Calculated properties

| formula | symmetry | case | functional | remark | result |
|---|---|---|---|---|---|
| clean Si(100)-p(2×2) with buckled dimers | - | Cl atom (bonded to Ta; Cl-Ta 2.30 Å) of intact adsorbed TaCl5, coverage = 0.85/nm2 | PBEsol ΔSCF on r2SCAN+rVV10 geometries | not checked against measurements; partly dissociated, with a bond stretched by over 18%; at best metastable, as a reacted form is lower; less sure, as electrons probably drifted into a level that the hole pulls down; a charge-transfer final state, so the main line may lie higher | Cl 2p3/2 binding energy shift with respect to the mean Cl bonded to Ta in the free TaCl$_5$ molecule (5 atoms) -1.84 eV |
| alpha-Ge | - | Li at an interstitial site (Li$_{\mathrm{i}}$), at the measured lattice, charge +1, Td symmetry, atom: the defect's Li, with 10 Ge as neighbours | r2SCAN meta-GGA | - | highest local vibrational mode (LVM) frequency with only this atom allowed to move 353 cm-1; Einstein wavenumber along the intermediate principal axis (all other atoms fixed) 351 cm-1; Einstein wavenumber along the softest principal axis (all other atoms fixed) 347 cm-1 |
| rhombohedral LaAlO$_3$ | - | substitutional Ru impurity at the La site (Ru$_{\mathrm{La}}$) | HSE06 hybrid DFT | - | nearest-neighbour distance d$_{NN}$ of Ru (neighbour: O), charge -1 1.99 Å; off-center displacement of Ru (charge state -1) 0.98 Å; nearest-neighbour distance d$_{NN}$ of Ru (neighbour: O), charge -2 2.55 Å; off-center displacement of Ru (charge state -2) 0.03 Å; nearest-neighbour distance d$_{NN}$ of Ru (neighbour: O), charge -3 2.10 Å; off-center displacement of Ru (charge state -3) 1.64 Å |
| (01$\bar{1}$2) surface of InF$_3$ | - | ligand transfer F* + AlCl(CH3)2 → Cl* + AlF(CH3)2, which hands Cl to a top In atom (originally bonded to 6 F; already with 1 Cl in place of as many F), surface unit cell of 1.17 nm² | HSE06-D3(BJ)//r2SCAN+rVV10 | r2SCAN+rVV10 missed its lab check on barriers; a barrierless path may exist; a higher saddle may lie on the way; a lower path may exist; a more strongly bound state lies off this path; other bonds change too; the barrier may be largely the molecule's release from another site | overall energy barrier, desorption included (largest energy rise from any state to any later state) 2.26 eV |
| N dangling bond (backed by two Si) with added CH3 near the interface of Si4O5N2 on Si(001) | - | in the amorphous Si$_4$O$_5$N$_2$, 4.5 Å away from interface 2 | r2SCAN meta-GGA | one site in one model; the site was built around H, so may be tight; a lower structure may be missing; not checked against measurements | binding energy (bound if positive) w.r.t. the free CH$_3$ radical, p-type limit with E$_F$ at the VBM of Si 2.88 eV; ΔE$_b$ (positive if bound) vs. free •CH$_3$, E$_F$ = (E$_{VBM}$ + E$_{CBM}$)/2 of Si 2.50 eV; E$_{bind}$ (gas-phase CH$_3$ radical reference, >0 = bound), E$_F$ = E$_{CBM}$ of Si 2.12 eV |
| phosphorus solute at the Σ5 (310)[001] coincidence-site-lattice symmetric tilt boundary in bcc tungsten | - | solute coverage of one atom per 0.79 nm² | GGA-PBEsol | only its sign in r2SCAN was checked against measurements | Rice-Wang strengthening energy per solute atom (positive = strengthening, negative = embrittling), solute in its most stable site on either fracture surface -1.61 eV |
| V_O–H complex near the SiO$_2$/polar GaN interface | - | depth 1.4 Å in a-SiO$_2$ from interface 2 with the N face (000$\bar{1}$) of GaN | HSE06 hybrid DFT | one site in one model; includes a wider rearrangement of the stack; the passivant doesn't stay bonded at the defect; a nearby site is lower; a lower state of another sort isn't counted; not checked against measurements | reaction energy ΔE of passivation by atom exchange with H$_2$ molecules, for a Fermi level in the middle of the GaN band gap (ΔE < 0 if exothermic) 0.16 eV |
| interfacial Br in the Cu(111)/Si$_3$N$_4$(0001) coincidence interface (beta polymorph of Si$_3$N$_4$) | - | 1 solute per 0.50 nm², 9:1 surface unit cell match, twist angle 0°, Si$_3$N$_4$ strain -0.3% and -0.3% | RPBE | the same calculation in r2SCAN missed its lab check; an idealized interface, with no sites tried inside the Si3N4; the conductor would break within itself first; the fracture surfaces are metastable; includes a transfer of charge that parted faces wouldn't have | ΔW$_{sep}$ per solute atom (Rice-Wang), solute on the Si$_3$N$_4$ fracture surface, negative for embrittlement -1.95 eV |
| product complex of the vapor-phase ligand redistribution Mo(CH$_3$)Cl$_3$ + Al(CH$_3$)$_3$ → Mo(CH$_3$)$_2$Cl$_2$ + Al(CH$_3$)$_2$Cl | - | multiplicity = 3 | PW6B95-D3(BJ)//ωB97X-D3(BJ) | not checked against measurements | enthalpy at 298 K with respect to the infinitely separated reactants -135.7 kJ/mol |
| Ti | P63/mmc | Cd migration by the vacancy mechanism, on Ti's site, paired with a vacancy of Ti | optB86b-vdW on r2SCAN geometries | not checked against measurements; a structure wasn't relaxed in its final electronic state | migration barrier within the (001) plane 0.62 eV; upper bound on the migration barrier for three-dimensional diffusion 0.72 eV; E$_{saddle}$,max (solute hops) − E$_{min}$ (solute–vacancy pair) 0.56 eV; vacancy–solute binding energy, positive for attraction 0.17 eV |
| α-quartz SiO2(0001) with 9.7 geminal silanols per nm², after 6.3 exchanges per nm² of OH for F | - | one impact of a neutral 25 eV Ar atom, incident along the normal, aimed at a point 0.1 Å from the highest Si atom, on a line that passes 1.10 Å from F 0.1 Å above the top and 1.50 Å from O 0.4 Å below the top, slab at 0 K, depths below the host's highest atom, negative above it | r2SCAN molecular dynamics | the total energy wasn't well conserved; one trajectory, not a mean | E$_k$(slab) after 1.2 fs 0.00 eV; E$_k$(slab) after 7.1 fs 0.00 eV; E$_k$(slab) after 13 fs 0.05 eV; E$_k$(slab) after 20.4 fs 2.41 eV; E$_k$(slab) after 30.4 fs 11.45 eV; E$_k$(slab) after 54.1 fs 9.83 eV |
| alpha-Al2O3 | R-3c | Nb on Al's site, charge 0, spin 1, about C3 symmetry, nucleus: Al with 6 O at 1.84 to 1.97 Å, 2.86 Å from the atom with the most spin, mean of 3 alike | PBEsol on HSE06 geometries | - | quadrupole coupling constant C$_Q$(²⁷Al) -2.06 MHz; ∫(ρ↑ − ρ↓) dV over the atom's Voronoi cell 0.007 electrons |
| β-Si3N4 | P63/m | interstitial H next to interstitial H, net spin 1 μB at charge -1 and 0 μB at charge -2, in a metastable form at charge -2 | HSE06 hybrid DFT | one charge is never the lowest (negative U); the pair isn't bound at some charges | ΔQ (-1/-2) 2.58 amu^½ Å; maximum displacement of any atom between the q = -1 and q = -2 geometries 0.27 Å |
| ordered Hf$_{0.5}$Zr$_{0.5}$O$_2$ | #7 | substitutional Al impurity at the Hf site complexed with a substitutional Al impurity at the Hf site (Al$_{\mathrm{Hf}}$–Al$_{\mathrm{Hf}}$), polar orthorhombic phase, Hf and Zr in alternate (001) planes, charge -1, spin 1/2, about C1 symmetry, nucleus: Al with 5 O at 1.86 to 2.21 Å, part of the defect, 2.75 Å from the atom with the most spin | DD-PBE0 on HSE06 geometries | this charge is never the stable one | quadrupole coupling constant C$_Q$(²⁷Al) 6.76 MHz; ∫(ρ↑ − ρ↓) dV over the atom's Voronoi cell -0.001 electrons |
| Ir | #225 | iodine atoms randomly occupying iridium lattice sites, 5.8 defects per 100 lattice sites | LDA on PBEsol geometries | - | DOS at E$_F$ 0.94 states/(eV atom) |
| InGaZnO$_4$ | #10 | H at an interstitial site complexed with a substitutional N impurity at the O site (H$_{\mathrm{i}}$–N$_{\mathrm{O}}$), ordered cation arrangement, at the O site with 2 Ga and 2 Zn nearest neighbours, mean distance 2.03 Å, net magnetization 1 μB in charge state +1 and 0 μB in charge state 0, metastable structure in charge state +1 | HSE06 hybrid DFT | one charge is never the lowest (negative U); the pair isn't bound at some charges | donor level (+1/0) above E$_v$ 0.21 eV; donor level (+1/0) below E$_c$ 2.81 eV |
| HF attack on a Si(GeH$_3$)(OH)$_2$-GeH$_3$ cluster representing SiGe with Si–Ge bond rupture in aqueous medium | - | with 2 extra explicit water molecules and 1 M etchant, via an associative route | ωB97M-V/SMD//B3LYP-D4 | this method missed its lab check | Gibbs free energy of the reactant complex relative to the separated reactants at 25 °C 20.8 kJ/mol; Gibbs energy change at 25 °C on going from the separated reactants to transition state 1 (Si-F formation accompanied by 2 H transfers) 59.6 kJ/mol; free energy of intermediate 1 (adduct) at 25 °C with respect to the separated reactants 53.6 kJ/mol; ΔG$_{TS2}$ relative to the free reactants (Si-Ge breaking, T = 25 °C) 63.9 kJ/mol; free energy of intermediate 2, with the bond cleaved and a new group on the centre, relative to the isolated reactants at 25 °C 54.9 kJ/mol; ΔG of the product complex vs. separated reactants (25 °C) -98.5 kJ/mol |
| pristine Ru(0001) slab | - | band of the Ni-C stretch of C bonded to Ni and O (one mode per cell) at the reacting site after the step Ni(CO)4 → Ni(CO)3* + CO*, 1.0 nm² supercell | rev-vdW-DF2 | not checked against measurements; the product may have lower forms | out-of-plane IR intensity per cell 5.5 km/mol |
| intermediate in the gas-phase ligand-exchange reaction WO(CH$_3$)Cl$_3$ + Al(CH$_3$)$_3$ → WO(CH$_3$)$_2$Cl$_2$ + Al(CH$_3$)$_2$Cl | - | spin multiplicity 1, containing both the breaking and the forming bonds | ωB97X-D3(BJ) | - | d(W–Cl) for the bond broken by the reaction 2.57 Å; Mayer bond order for the tungsten–chlorine bond that undergoes cleavage in the reaction 0.50; d(Al–C) for the bond broken by the reaction 2.08 Å; Mayer bond order for the aluminum–carbon bond that undergoes cleavage in the reaction 0.60; W–C distance (bond formed in the reaction) 2.49 Å; tungsten-carbon bond order from Mayer analysis for the bond that the reaction forms 0.51 |
| a Si dangling bond (backed by three O) near the interface of SiO2 on Si(001) (model 4) | - | 3.3 Å into the amorphous SiO2 from interface 1, total charge 0, reaction: Si• + HF → Si-F + H | LC-ωPBE | one path at one site in one model; the released atom ends up bonded, not free; not checked against measurements | E$_{TS}$ − E(DB⁰) − E(HF, gas) 1.22 eV |
| gas-phase reaction WH(O)Cl$_3$ + H$_2$ → WH$_2$(O)Cl$_2$ + HCl | - | - | ωB97M-V//ωB97X-D3(BJ) (ωB97X-V for some structures) | - | quantum tunnelling correction factor at 100 °C from the Eckart model for the highest transition state 1.4; quantum tunnelling correction factor at 200 °C from the Eckart model for the highest transition state 1.2; quantum tunnelling correction factor at 300 °C from the Eckart model for the highest transition state 1.1; quantum tunnelling correction factor at 400 °C from the Eckart model for the highest transition state 1.1 |
| gaseous Ta(CH2SiMe3)Cl4⁻ | - | doublet, anion of: tetrachloro(trimethylsilylmethyl)tantalum | ωB97X-D3(BJ) | - | Ta(center)–C(ligand) distance 2.128 Å; shortest centre–ligand Ta–Cl bond distance 2.348 Å; maximum Ta–Cl distance (central atom to ligand) 2.417 Å; narrowest C–Ta–Cl angle 90 °; widest angle at tantalum between Ta–C and Ta–Cl bonds 117 °; smallest Cl–Ta–Cl valence angle 90 ° |
| Mo_5 on clean GaN(10$\bar{1}$0) | - | most stable cluster geometry obtained, surface reaction not included | r2SCAN+rVV10 | this method missed its lab check; the intact adatom is only metastable; rests on an intact structure that is metastable against reacting with the surface | energy cost of splitting off one atom as an isolated adatom 1.97 eV |
| 1.4×10²¹ cm⁻³ Mg-doped InAlP$_2$ (P-4m2 host, Al-site dopant fraction 12.5%) | - | non-SOC calculation, ordered alloy host at its undoped r2SCAN lattice constants, periodic neutral impurity array | LAK on r2SCAN geometries | the same calculation in HSE06 missed its lab check | theoretical E$_g$(charged) − E$_g$(neutral) for the undoped host with as many holes in jellium 0.048 eV; Drude effective mass of the pure host with as many valence-band holes on a homogeneous negative background 0.740 m0; unscreened free-carrier plasma energy of the dopant-free host under p-type jellium doping to the same carrier concentration 1.59 eV |
| amorphous In-Ga oxide (In:Ga = 1:1) | - | O atom (bonded to 2 In and 1 Ga; 2.86 Å from the defect) at an O vacancy (charge +2; the missing O was bonded to 3 In; nearest metals In at 2.7 Å, In at 2.7 Å, Ga at 2.8 Å, In at 2.9 Å and In at 3.2 Å) | HSE06 on r2SCAN geometries | such values missed their lab check; a learned potential made the glass | ¹⁷O quadrupolar coupling constant C_Q 5.49 MHz |
| gaseous RuFCl3 | - | name: trichlorofluororuthenium | binary-encounter-Bethe (BEB) theory on G0W0 levels//ωB97X-D3(BJ) | not checked against measurements; a ground state's spin is unsure | Maxwell-averaged electron ionisation rate coefficient ⟨σv⟩ at T$_e$ = 2 eV 2.8e-16 m³/s; Maxwell-averaged electron ionisation rate coefficient ⟨σv⟩ at T$_e$ = 3 eV 2.6e-15 m³/s; Maxwell-averaged electron ionisation rate coefficient ⟨σv⟩ at T$_e$ = 5 eV 1.9e-14 m³/s; Maxwell-averaged electron ionisation rate coefficient ⟨σv⟩ at T$_e$ = 10 eV 1.1e-13 m³/s |
| α-AlF$_3$(01$\bar{1}$2), six-coordinated site | - | reaction Al* + 3 F* + 2 Al(CH3)3(g) → Al vacancy + 3 AlF(CH3)2(g) at a top Al atom (originally bonded to 6 F), surface unit cell of 1.92 nm² | rev-vdW-DF2//r2SCAN+rVV10 | r2SCAN+rVV10 missed its lab check on which materials etch | overall reaction energy per removed atom 4.24 eV |
| ligand redistribution Ta(CH$_3$)$_3$Cl$_2$(g) + Zn(C$_2$H$_5$)$_2$(g) → Ta(C$_2$H$_5$)(CH$_3$)$_2$Cl$_2$(g) + Zn(C$_2$H$_5$)(CH$_3$)(g) | - | - | PBE0-D3(BJ)//ωB97X-D3(BJ) | not checked against measurements; DFT didn't confirm the whole path | 298 K enthalpy of the transition structure for elementary step 2 of 2 on the singlet PES relative to infinitely separated reactants 16.0 kJ/mol |
| Pca2_1 Hf$_{0.5}$Zr$_{0.5}$O$_2$(111) ferroelectric capacitor with Pt(111) electrodes under short-circuit boundary conditions | - | 6 cation planes thick, ordered alloy, fcc Pt strained to fit the film, abrupt single-domain model, polarization counted from cubic fluorite, with 1/2 O removed for each outermost cation at its top interface, polarized away from the top interface, planes counted from the interface that the polarization points away from | r2SCAN+rVV10 | not checked against measurements | layer-resolved density of states at E$_F$ for cation layer 1 0.041 per eV per cation; layer-resolved density of states at E$_F$ for cation layer 2 0.0023 per eV per cation; layer-resolved density of states at E$_F$ for cation layer 3 0.00011 per eV per cation; layer-resolved density of states at E$_F$ for cation layer 4 0.00014 per eV per cation; layer-resolved density of states at E$_F$ for cation layer 5 0.0023 per eV per cation; layer-resolved density of states at E$_F$ for cation layer 6 0.030 per eV per cation |
| one Zr atom filling a single Ir vacancy 0.8 Å beneath the Si-terminated (011) facet of IrSi | - | b < a < c setting | RPBE on rescaled rev-vdW-DF2 geometries | the same calculation in rev-vdW-DF2 missed its lab check on pure metals | formation energy of substitutional Zr on the Ir site (referenced to the elemental solids) 0.22 eV |
| (100) slab in vacuum with 12 cation layers cleaved from bulk α-PbO$_2$-type GeO$_2$ (space group Pbcn) | - | 4.3 x 5.3 x 4.8 Å reference cell for hkl, uncovered surfaces | LDA on r2SCAN+rVV10 geometries | not checked against measurements | E$_{surf}$ (mean of both faces) 1.92 J m-2; relative energy with respect to the bulk rutile phase (P42/mnm) 344.7 meV per cation; ΔE$_{bulk}$ of the parent crystal vs. rutile (P42/mnm) 91.3 meV per cation; absolute difference in E$_{vac}$ between the top and bottom surfaces 0.00 eV |
| rutile SnO$_2$ | #136 | substitutional Sb impurity at the Sn site complexed with a substitutional Al impurity at the Sn site (Sb$_{\mathrm{Sn}}$–Al$_{\mathrm{Sn}}$), charge +1, spin 1/2, about C1 symmetry, nucleus: Sb with 6 O at 1.99 to 2.02 Å, part of the defect, 4.14 Å from the atom with the most spin | PBEsol on HSE06 geometries | - | C$_Q$(¹²¹Sb) -55.8 MHz; ∫(ρ↑ − ρ↓) dV over the atom's Voronoi cell -0.001 electrons |